Computed values

Ca2YW2O8(AsO4) [I41/a] / r²SCAN / effective mass of conduction electrons within the a–b plane 2.2 m0 / me*[001] 8.1 m0
V4SiTe4 [Pbam] / r2SCAN+rVV10 / D(EF) with spin-orbit interaction 0.30 per eV per atom
Ni(PF6)2 [P-1] / r2SCAN+U+rVV10 / valence band edge splitting ΔEv between spin channels 0.14 eV / energy of the other spin channel's band edge above the conduction band minimum 2.11 eV
CoNi2Pt intermetallic [I4/mmm] / r²SCAN / unscreened Drude ħω_p 6.43 eV / lowest of the three principal unscreened plasma energies 6.37 eV / plasmonic figure of merit −ε′/ε″ at 633 nm 0.38 / solar absorptance of an opaque sample 29 % / VLT (10 nm film) 15 % / hyperbolic bandwidth 0.00 eV
Gd2Si4CN6 [P2_1/c] / r²SCAN / mean net atomic charge of Gd from Bader analysis 2.05 e / mean net atomic charge of Si from Bader analysis 3.10 e / mean net atomic charge of C from Bader analysis -2.92 e / mean net atomic charge of N from Bader analysis -2.26 e
Hf4CP2N [P-3m1] / r²SCAN / formation enthalpy -1.4 eV per atom
FeRh5Pt2 intermetallic [I4/mmm] / r²SCAN / formation enthalpy -0.1 eV per atom
SrCuNb2O6F [I-4m2] / r²SCAN / F 2p orbital occupancy per atom 5.7 / VBM-referenced center of mass of the occupied F 2p partial DOS -6.12 eV